crystal & system & functional & remark & VBM depth below vacuum [eV] \\
\hline
indium gallium sulfide InGaS$_{2}$ & two-dimensional crystal & HSEsol & doubtful & 7.14 \\